Computed values

When K₂TiS₃ in Imm2, #44 is calculated with r2SCAN+rVV10, the formation energy is -1.5 eV per atom.